Computed values

[ωB97M-V//ωB97X-D3(BJ)] gaseous Ga(O2CH)3, name: tris(formato)gallium: Ga-centred 4s character of the orbital holding the additional electron in the structurally rearranged anion = 39 %, O-centred 2p character of the orbital holding the additional electron in the structurally rearranged anion = 27 %, Ga-centred 4p character of the orbital holding the additional electron in the structurally rearranged anion = 23 %, part of the additional electron's orbital in the structurally rearranged anion not attributable to the isolated atoms' occupied shells = 6 %, RMS radius of the excess-electron orbital in the rearranged anion = 1.9 angstrom
[ωB97M-V//ωB97X-D3(BJ)] gaseous Ga(OAc)3, name: tris(acetato)gallium: Ga-centred 4s character of the orbital holding the additional electron in the structurally rearranged anion = 40 %, O-centred 2p character of the orbital holding the additional electron in the structurally rearranged anion = 26 %, Ga-centred 4p character of the orbital holding the additional electron in the structurally rearranged anion = 23 %, part of the additional electron's orbital in the structurally rearranged anion not attributable to the isolated atoms' occupied shells = 6 %, RMS radius of the excess-electron orbital in the rearranged anion = 1.9 angstrom